Computed values

- gas-phase protolysis Rh(CH2CHCHCH2)Cp + HCOOH → Rh(CH2CHCHCH2)(HCOO) + CpH: ωB97X-D3(BJ) d(Rh-C) for the reacting bond of reactant 1 2.20 angstrom, Mayer bond order (MBO) of the reactive Rh–C bond in the first reactant 1.89, Hirshfeld charge q_Rh in reactant 1 0.34 e, length of the reacting H–O bond in the second reactant 0.97 angstrom, H–O Mayer bond order in the second reactant (reacting bond) 0.95